First-principles data

Zn4O3S [I-42m] by r²SCAN => enthalpy of formation -1.40 eV/atom
Tl3NbO4 [P6_3] by r2SCANh => enthalpy of formation -1.71 eV/atom
CdZn2Se3 [Cc] by r2SCAN+rVV10 => enthalpy of formation -0.79 eV/atom
TiTa3B8 [P6/mmm] by r²SCAN => enthalpy of formation -0.81 eV/atom